According to r2SCAN+U, quadruple perovskite CaCu3Mn4O12 has a calculated energy band gap of 0.5 eV. At the DFT (r2SCAN) level, Y2MnO2Se2 in C2/m shows a calculated energy band gap of 1.9 eV. At the DFT (r2SCAN) level, HfFePt2 in I4/mmm shows a mean Bader atomic volume of hafnium of 11.9 Å^3, a mean Bader atomic volume of iron of 11.7 Å^3 and a mean Bader atomic volume of platinum of 19.4 Å^3. According to DFT (r2SCAN), ZnAl6 in Cmcm has a CIE 1976 lightness of 96, an a* (CIELAB colour) of 0.00, a CIE b* of 0.00 and a CIE 1976 a,b chroma of 0.00.